Computed values

## Ni3Pt4Cu (space group P4/mmm)
HSE06 results
magnetization M: 0.59 μB per atom